{"formula": "β-NaBH4", "sg": "P4_2/nmc, #137", "xc": "WC", "remark": "doubtful: it includes the strain energy of another functional's geometry", "E_form [eV atom⁻¹]": -0.33, "measured": "NaBH4 (Fm-3m): formation enthalpy = -188.6 kJ/mol (298 K)"}
{"formula": "YPdGa2", "sg": "Cmcm, #63", "case": "neutral Pd vacancy defect, 32-atom cell, from the pure elements", "xc": "WC", "remark": "doubtful: it includes the strain energy of another functional's geometry", "defect formation enthalpy ΔH_f [eV]": 2.64}
{"formula": "Au6Cu5", "sg": "Immm, #71", "case": "(001) facet, 17.8 Å film", "xc": "PBEsol", "γ_surf [J m-2]": 1.39}
{"formula": "CoCu", "sg": "R-3m, #166", "case": "(10-11) facet, 6.4 Å film", "xc": "r2SCAN", "electron work function [eV]": 4.74}
{"formula": "Mn4As6S3", "sg": "R3m, #160", "case": "Si at the As position (site 2 of 4), 1 in 12", "xc": "SevenNet-l3i5 (machine-learned potential)", "ΔE_sub [eV]": -0.20}
{"formula": "CuNiP", "sg": "F-43m, #216", "case": "Zn at the Ni position, 1 in 8", "xc": "r2SCAN", "near-Fermi-level density of states (DOS, window half-width ≈ 0.4 eV) [states/eV per atom]": 0.546}
{"formula": "Ru4NiSi5", "sg": "C2/m, #12", "xc": "PET-OMat-S (machine-learned potential)", "lowest optical phonon frequency at Γ (imaginary shown as negative) [cm^-1]": 51.54}
{"formula": "La2PtPd5", "sg": "Pbam", "case": "neutral La vacancy, 32-atom cell", "xc": "r2SCAN", "near-Fermi-level density of states (DOS, window half-width ≈ 0.4 eV) [states/eV per atom]": 0.519}